DFT results

1. cubic MgSrCs2Br6 (space group Fm-3m, cubic): N12 average high-frequency dielectric constant 3.000, static refractive index n(0) averaged over directions 1.732, birefringence (ne − no) 0.000
2. ScSeCl (space group Pmmn): EV93 average high-frequency dielectric constant 5.627, static refractive index n(0) averaged over directions 2.372
3. orthorhombic LaBaNO (space group Pmc2_1, orthorhombic): DFT-PBEsol average high-frequency dielectric constant 5.776, static refractive index n(0) averaged over directions 2.403
4. orthorhombic AgCuNa4Cl6 (space group Cmmm, orthorhombic): DFT-PBEsol average high-frequency dielectric constant 3.516, static refractive index n(0) averaged over directions 1.875
5. monoclinic HfSi2O6 (space group C2/c, monoclinic): DFT-PBEsol average high-frequency dielectric constant 3.116, static refractive index n(0) averaged over directions 1.765
6. Yb6O6SeS2 (space group P-31m): DFT-PBEsol average high-frequency dielectric constant 5.333, strong-absorption edge at α = 10 × 10⁴ cm⁻¹ 4.322 eV, reflectance at 589 nm 18.21 %, 589 nm refractive index 2.489, k (589 nm) 0.000, 193 nm refractive index 3.154
7. monoclinic Zn2Sr4N2AsP (space group Pm, monoclinic): DFT-PBEsol (remark: doubtful) average high-frequency dielectric constant 9.045, static refractive index n(0) averaged over directions 3.007
8. monoclinic Ga2AlLi3O6 (space group C2/m, monoclinic): DFT-PBEsol average high-frequency dielectric constant 3.527, static refractive index n(0) averaged over directions 1.878
9. orthorhombic Cu2GeS2Te (space group Imm2, orthorhombic): HLE16 (remark: doubtful) average high-frequency dielectric constant 8.646, static refractive index n(0) averaged over directions 2.941
10. monoclinic ordered Ba0.75Ca0.25Te (space group P2/c, monoclinic): DFT-PBEsol average high-frequency dielectric constant 6.450, static refractive index n(0) averaged over directions 2.540
11. tetragonal Ag4Cl2IBr (space group I-4, tetragonal): DFT-PBEsol (remark: doubtful) average high-frequency dielectric constant 4.781, static refractive index n(0) averaged over directions 2.187
12. orthorhombic Ag2SiSe3 (space group Cmc2_1, orthorhombic): HLE16 average high-frequency dielectric constant 5.617, static refractive index n(0) averaged over directions 2.370
13. Mg2Ge2P3Sb (space group C2): DFT-PBEsol (remark: doubtful) average high-frequency dielectric constant 11.65, static refractive index n(0) averaged over directions 3.414
14. orthorhombic AlLiSi2O6 (space group C222, orthorhombic): HLE16 average high-frequency dielectric constant 2.104, static refractive index n(0) averaged over directions 1.450; vs lab value: AlLiSi2O6 (spodumene, C2/c): refractive index 1.68 (at 589 nm, single value for birefringent crystal)
15. tetragonal BiSbO4 (space group I4_1/a, tetragonal): DFT-PBEsol average high-frequency dielectric constant 6.076, static refractive index n(0) averaged over directions 2.465, birefringence (ne − no) -0.030